Calculated properties

Formula; Case; Functional; Remark; Free-hole density normalized to the dopant density (p/N_dop)
diamond-structure Ge (Fd-3m) in which In replaces 0.781% of the atoms (N_In = 3.4×10²⁰ cm⁻³); periodic charge-neutral doping, pristine r2SCAN lattice constants, SOC not included, using the L-valley conduction band edge; LAK on r2SCAN geometries; not checked against measurements; 1
heavily doped InAs (F-43m) with 3.12% substitution of As by Ge ([Ge] = 5.6×10²⁰ cm⁻³); non-SOC calculation, ordered array of charge-neutral dopants, undoped r2SCAN+rVV10 cell parameters; TASK on r2SCAN geometries; not checked against measurements; 1
B-substituted Si3Ge (P-4m2, 12.5% of the Ge sublattice, dopant concentration 1.5×10²¹ cm⁻³); ordered alloy, periodically repeated neutral dopants, lattice constants fixed at the undoped r2SCAN values, no SOC; r2SCAN meta-GGA; not checked against measurements; 1
heavily gallium-doped SiGe (F-43m, 1.5×10²¹ dopant atoms/cm³ on 6.25% of the germanium sites); ordered alloy, periodically repeated neutral dopants, lattice constants fixed at the undoped r2SCAN values, no SOC; LAK on r2SCAN geometries; not checked against measurements; 1